According to HSE06, Bi₂Ra₂O₇ [Imma] has a calculated electronic band gap of 1.27 eV.